First-principles data

crystal & symmetry & system & theory & remark & result \\
\hline
2H-AlN & - & interstitial As atom (As$_{\mathrm{i}}$), charge-neutral, 1 unpaired spin & HSE & - & on-site spring constant k$_{min}$ of arsenic in the most compliant direction 5.4 eV/Å²; on-site IFC of As (intermediate axis) 26.3 eV/Å²; on-site force constant of As along the stiffest direction 38.1 eV/Å² \\
gaseous TaF4(NHtBu) & - & name: (tert-butylamido)tetrafluorotantalum & G0W0@ωB97X-D3(BJ)//ωB97X-D3(BJ) & not checked against measurements & E$_{B}$ of occupied level 13 (numbered from the HOMO, degenerate levels grouped) 15.7 eV; E$_{B}$ of occupied level 14 (numbered from the HOMO, degenerate levels grouped) 15.8 eV; E$_{B}$ of occupied level 15 (numbered from the HOMO, degenerate levels grouped) 15.8 eV; E$_{B}$ of occupied level 16 (numbered from the HOMO, degenerate levels grouped) 16.3 eV; E$_{B}$ of occupied level 17 (numbered from the HOMO, degenerate levels grouped) 16.3 eV; E$_{B}$ of occupied level 18 (numbered from the HOMO, degenerate levels grouped) 16.7 eV \\
(101) surface of α-cristobalite SiO$_{2}$ with 4.9 Q³ silanols per nm² & - & reaction O-Zr(C5H5)(NMe2)2* + H2 → O-ZrH(C5H5)(NMe2)* + HNMe2 (co-reactant's ligand exchange; following O-H* + ZrCp(NMe2)3 → O-Zr(C5H5)(NMe2)2* + HNMe2; the grafted Zr is bonded to one O of the surface), 1.63 nm² surface cell & transition-state theory on rev-vdW-DF2//r²SCAN+rVV10 & r2SCAN+rVV10 missed its lab check on barriers & decadic logarithm of the rate of passage over the barrier (s⁻¹ per empty site) starting from gas at 1 Torr and 100 °C -8.8; decadic logarithm of the rate of passage over the barrier (s⁻¹ per empty site) starting from gas at 1 Torr and 200 °C -6.0; decadic logarithm of the rate of passage over the barrier (s⁻¹ per empty site) starting from gas at 1 Torr and 300 °C -4.2; decadic logarithm of the rate of passage over the barrier (s⁻¹ per empty site) starting from gas at 1 Torr and 400 °C -2.9 \\
Ge-I & - & substitutional Hg dopant (HgGe), at the measured lattice, charge -1, spin 1/2, about Cs symmetry, nucleus: Ge with 4 Ge at 2.44 to 2.46 Å, 6.23 Å from the atom with the most spin, mean of 2 alike & HSE & probably depends on the cell's size; sensitive to the k-mesh; the isotropic part lacks core polarization & smallest-magnitude principal value of the ⁷³Ge hyperfine tensor -2.86 MHz; germanium-73 hyperfine tensor eigenvalue with the middle absolute value -3.08 MHz; ⁷³Ge principal hyperfine coupling constant (largest in magnitude) -8.84 MHz \\
a shorted capacitor of polar (Pca21) Hf0.5Zr0.5O2 (001) between Si-ended CoSi2(001) electrodes & - & 8 cation planes thick, ordered alloy, fluorite-type CoSi2 strained to fit the film, abrupt single-domain model, polarization counted from cubic fluorite, with 1/2 O added and 1/2 H added for each outermost cation at its top interface, polarized away from the top interface & r²SCAN+rVV10 & not checked against measurements; the electrode is strained by up to 5.1%; an electrode reconstructed & out-of-plane electric field E$_{z}$ inside the film (negative if antiparallel to P) -4.7 MV/cm \\
Σ3 (111)[1$\bar{1}$0] symmetric tilt grain boundary of CsCl-structured RuAl with substitutional Mg on Ru sites & - & 1.62 solute atoms/nm² & LAK + Landauer transport & the same calculation in r2SCAN missed its lab check on pure metals' clean boundaries; may not be converged & increase in resistance-area product over the clean boundary 0.17 fΩ m²; Sharvin-corrected specific resistance 1.70 fΩ m²; average electron reflection coefficient 70.1 %; area-normalized Landauer conductance 0.4135 ×10¹⁵ S/m² \\
wurtzite GaN & P6$_{3}$mc & Ga-site Ir (IrGa), global-minimum configuration found for each charge state & DD-r²SCAN & not checked against measurements & lowest principal elastic dipole moment at charge +2 and E$_{F}$ = E$_{v}$ (positive sign: defect expands the lattice) 1.3 eV; P$_{2}$ (principal elastic dipole components ordered P$_{1}$ ≤ P$_{2}$ ≤ P$_{3}$, positive = expansive), q = +2, E$_{F}$ = E$_{VBM}$ 9.1 eV; P$_{1}$ in the +2 charge state for E$_{F}$ = E$_{v}$ (elastic dipole principal values ordered P$_{1}$ ≥ P$_{2}$ ≥ P$_{3}$, positive for dilatation of the crystal) 9.1 eV \\
beta-Ga$_{2}$O$_{3}$ & - & Ga-site Mo (MoGa), on Ga bonded to 6 O at 2.00 Å on average, magnetization 0 μB per cell at charge +3 and 1 μB per cell at charge +2, not the lowest-energy form at charge +3 & HSE06 + one-dimensional multiphonon theory & from an extrapolated curve; other routes probably dominate; depends on where the coupling is taken; such values missed their lab check badly, and real capture can be far faster & σ$_{n}$ (direct multiphonon, 300 K, q = +3) 7.5e-23 cm²; σ$_{n}$ (direct multiphonon, 150 K, q = +3) 5.5e-24 cm²; σ$_{n}$ (direct multiphonon, 450 K, q = +3) 1.2e-21 cm²; electron trapping coefficient at 300 K via direct multiphonon emission, trap charge state +3 prior to capture 1.7e-15 cm³/s; apparent activation energy for thermally activated electron capture, from σ$_{n}$(T) near 300 K, capture at charge +3 0.15 eV \\
Ga-Zn-O in the amorphous phase (Ga:Zn at. ratio 1:1) & - & O atom (bonded to 2 Ga and 1 Zn; 3.06 Å from the defect) at an O vacancy (charge +2; the missing O was bonded to 2 Ga and 1 Zn; nearest metals Ga at 2.0 Å, Ga at 2.1 Å, Zn at 2.5 Å, Ga at 3.3 Å and Ga at 3.4 Å) & r²SCAN & such values missed their lab check; a learned potential made the glass & ¹⁷O QCC (C_Q) 5.81 MHz; asymmetry parameter of the nuclear quadrupole interaction 0.28 \\
(2×1) Si(100) with I on every dimer atom, one each & - & etch step (*Si)2(*SiI)SiI + Br(g) → (*Si)2SiIBr + *SiI• (Br• breaking the Si-Si dimer bond), surface unit cell of 1.18 nm² & rev-vdW-DF2//r²SCAN+rVV10 & not checked against measurements; a ligand bridges two atoms, which the equation doesn't show; includes the strain of a crowded layer; without the halogen atom's spin-orbit coupling & ΔE from the separated reactants to the product 0.08 eV \\
amorphous indium gallium zinc oxide with an atomic ratio of In:Ga:Zn = 5:1:3 & - & O atom (bonded to 2 In and 2 Zn; 2.73 Å from the defect) at an O vacancy (charge +2; the missing O was bonded to 2 In and 2 Zn; nearest metals In at 2.3 Å, In at 2.5 Å, Zn at 2.5 Å, Zn at 2.7 Å and Zn at 2.8 Å) & r²SCAN & not checked against measurements; a learned potential made the glass; includes a lasting rearrangement of the glass; without the cell's charged background, about 0.2 eV higher per unit of positive charge; with the core hole its sign may differ & initial-state O 1s core-level binding energy shift relative to the O average in the defect-free film 0.50 eV; defect-induced initial-state shift in the O 1s binding energy of the same atom 0.27 eV \\
InGaZnO4 & P2/m & Li on Zn's site next to interstitial F, Ga and Zn ordered in rows, charge -1, spin 1/2, about C1 symmetry, nucleus: In with 6 O at 2.14 to 2.23 Å, 5.04 Å from the atom with the most spin & r²SCAN on HSE06 geometries & - & Voronoi atomic spin population ρ 0.000 electrons \\